Calculated properties

Compound	Space group	System	measured	Theory	Remark	Result
CuHgScTe3	#8	-	-	GGA-PBEsol	doubtful	hole effective mass m_h* harmonically averaged over directions 0.347 m_0
beta1-K2ThF6	-	-	-	GGA-PBEsol	-	ΔH_f -3.62 eV/atom
Cd4SSe2Te	P4/mmm	at 1.5 GPa	-	r2SCAN meta-GGA	-	mean atomic volume 23.3 A^3/atom
Rb2VSeCl5	#107	on the lattice of Rb2NbSeCl5	-	HSE06 hybrid DFT	-	theoretical smallest direct gap 2.102 eV; median optical transition energy 6.649 eV
Ag4Zn2TiGeS8	C2	-	-	r2SCAN meta-GGA	-	mean distance between the sulfur site and the 4 closest atoms 2.423 Å
Bi8Te3	#166	-1% uniaxial strain along [0001]	-	r2SCAN+D3(BJ)	-	mean atomic volume 34.9 A^3/atom
Ba2IrScO6	#225	-	-	BLYP	-	density of states within about 0.2 eV of the Fermi energy 0.428 states/eV per atom; spin polarisation near the Fermi level -27.17 %; maximum spin magnetic moment on a single atom 0.961 Bohr magnetons
3R-MoSe2	R3m	-2% uniaxial strain along [0001]	MoSe2 (phase not stated): hole mass = 0.67 m_e (monolayer, spin-resolved, lighter of two spin-split valence bands); unstrained MoSe2 (2H, P63/mmc): smallest direct gap = 1.69 eV (single crystal, 77 K, A exciton series limit, E perpendicular to c, exciton absorption series)	HSE06+D3	-	theoretical smallest direct gap 2.016 eV; hole effective mass m_h* harmonically averaged over directions 0.810 m_0
PbZnSSe	#186	-	-	HSE06 hybrid DFT	doubtful: two programs disagree under PBEsol	theoretical E_gap 1.57 eV
FeIr3Ni2	#65	-	-	r2SCAN meta-GGA	-	net magnetic moment μ 0.68 Bohr magnetons per atom
C28H20N2O2S2	#14	at 0.5 GPa	-	PBEsol+D3(BJ)	-	theoretical smallest direct gap 1.299 eV
rhombohedral KNbO3	-	-1.5% biaxial strain in the (11-20) plane	-	GGA-PBEsol	-	theoretical E_gap 1.90 eV
Ta2MoO8	#35	at 10 GPa	-	PET-OMat-S (machine-learned potential)	-	mean atomic volume 13.5 A^3/atom
Al4As3Sb	R3m	-	-	HSEsol	-	theoretical smallest direct gap 1.425 eV; hole effective mass m_h* harmonically averaged over directions 0.268 m_0
Ba2LaTaO6	#148	+1.5% uniaxial strain along [1-100], other dimensions held	-	rSCAN	doubtful	electron effective mass m* 0.83 m_0
LiMnBi	#129	-	-	HSE06 hybrid DFT	-	theoretical E_gap 1.00 eV